Simulation summary

formula & system & theory & remark & quadrupole coupling C_Q of ¹⁷O [MHz] \\
\hline
a-InGaZnO$_4$ at a low density of 5.24 g/cm³ & O atom (bonded to 2 Ga and 1 Zn; 3.11 Å from the defect) at an O vacancy holding one H (charge +1; as H on metal; the missing O was bonded to 1 Ga and 2 Zn; nearest metals Ga at 1.6 Å, Zn at 2.0 Å, Zn at 2.1 Å, Zn at 3.4 Å and Ga at 3.6 Å) & LAK on r2SCAN geometries & such values missed their lab check; a learned potential made the glass & 3.75 \\